Computed values

Formula & Theory & Remark & Result \\
\hline
lone P ad-atom on Zr(0001) & PBEsol & the same calculation in r2SCAN+rVV10 missed its lab check on barriers & activation energy for adatom hopping along the easiest direction 0.275 eV \\
a single Ge adatom on Si(100)-(2×1), with one H on each dimer atom & HSE06//r2SCAN+rVV10 & the same calculation in r2SCAN+rVV10 missed its lab check on barriers & activation energy for adatom hopping along the easiest direction 1.192 eV; hopping barrier in the direction with the second-lowest diffusion barrier 1.379 eV \\
P/W$_{2}$N(001) (single adatom, clean surface, tetragonal β-Mo$_{2}$N structure type) & RPBE & the same calculation in r2SCAN+rVV10 missed its lab check on barriers; the surface is metastable, as it has a lower form & activation energy for adatom hopping along the easiest direction 2.075 eV; hopping barrier in the direction with the second-lowest diffusion barrier 2.257 eV \\
a single Mg adatom on Mo(100) & PBEsol & the same calculation in r2SCAN+rVV10 missed its lab check on barriers & activation energy for adatom hopping along the easiest direction 0.539 eV \\
lone Cr ad-atom on Ni(100) & RPBE & the same calculation in r2SCAN+rVV10 missed its lab check on barriers & activation energy for adatom hopping along the easiest direction 0.424 eV \\
one Pt adatom on monolayer WS$_{2}$ stretched biaxially by 1.5% & HSE06//r2SCAN+rVV10 & the same calculation in r2SCAN+rVV10 missed its lab check on barriers & activation energy for adatom hopping along the easiest direction 0.543 eV \\
lone In ad-atom on Pd(100) & PBEsol & the same calculation in r2SCAN+rVV10 missed its lab check on barriers & activation energy for adatom hopping along the easiest direction 0.665 eV; surface exchange barrier 0.957 eV \\
a single Y adatom on monolayer MoTe2 & PBEsol & the same calculation in r2SCAN+rVV10 missed its lab check on barriers; a closer site of lower spin may have been missed & activation energy for adatom hopping along the easiest direction 0.492 eV \\
a single Bi adatom on Al(111) & r2SCAN+rVV10 & this method missed its lab check on barriers & activation energy for adatom hopping along the easiest direction 0.175 eV \\
a single Al adatom on Rh(100) & r2SCAN+rVV10 & this method missed its lab check on barriers; the program warned about an electronic state & activation energy for adatom hopping along the easiest direction 1.031 eV; surface exchange barrier 1.315 eV \\
isolated Ag adatom on the bare MgO(100) surface & r2SCAN+rVV10 & this method missed its lab check on barriers & activation energy for adatom hopping along the easiest direction 0.157 eV \\
a single S adatom on Nb(110) & r2SCAN+rVV10 & this method missed its lab check on barriers & activation energy for adatom hopping along the easiest direction 0.622 eV \\
a single Zr adatom on W(100) & PBEsol & the same calculation in r2SCAN+rVV10 missed its lab check on barriers & activation energy for adatom hopping along the easiest direction 1.206 eV; hopping barrier in the direction with the second-lowest diffusion barrier 1.242 eV \\
single Al adatom on Ir(111) with both in-plane lattice constants reduced by 1.5% & r2SCAN+rVV10 & not checked against measurements & activation energy for adatom hopping along the easiest direction 0.218 eV \\
isolated Cl adatom on the bare InP(110) surface & HSE06//r2SCAN+rVV10 & the same calculation in r2SCAN+rVV10 missed its lab check on barriers & activation energy for adatom hopping along the easiest direction 0.474 eV \\
a single Co adatom on two layers of pseudomorphic Ni on Ru(0001) & PBEsol & not checked against measurements; it may sink or react before it hops; it's partly embedded in the top layer; the added element's arrangement is assumed & activation energy for adatom hopping along the easiest direction 0.210 eV \\
a single Ga adatom on TiN(111), with a full layer of O in the places of the next N & RPBE & the same calculation in r2SCAN+rVV10 missed its lab check on barriers; an idealized termination & activation energy for adatom hopping along the easiest direction 0.025 eV \\
a single S adatom on Au(100) & RPBE & the same calculation in r2SCAN+rVV10 missed its lab check on barriers & activation energy for adatom hopping along the easiest direction 0.345 eV \\
lone Y ad-atom on Pt(100) & PBEsol & the same calculation in r2SCAN+rVV10 missed its lab check on barriers & activation energy for adatom hopping along the easiest direction 0.883 eV; surface exchange barrier 0.979 eV \\
single Ru adatom on monolayer MoSe$_{2}$ & PBEsol & the same calculation in r2SCAN+rVV10 missed its lab check on barriers & activation energy for adatom hopping along the easiest direction 1.174 eV \\
a single Os adatom on Ti(0001) & r2SCAN+rVV10 & this method missed its lab check on barriers & activation energy for adatom hopping along the easiest direction 0.238 eV \\
adsorbed Zn monomer on the clean (001) surface of beta-Mo$_{2}$N & rev-vdW-DF2 & the same calculation in r2SCAN+rVV10 missed its lab check on barriers & activation energy for adatom hopping along the easiest direction 0.640 eV; hopping barrier in the direction with the second-lowest diffusion barrier 0.688 eV \\
single Au adatom on monolayer h-BN under 1.5% of biaxial tension & PBEsol & the same calculation in r2SCAN+rVV10 missed its lab check on barriers & activation energy for adatom hopping along the easiest direction 0.049 eV \\
a single Ga adatom on monolayer WSe2 & HSE06//r2SCAN+rVV10 & the same calculation in r2SCAN+rVV10 missed its lab check on barriers & activation energy for adatom hopping along the easiest direction 0.091 eV \\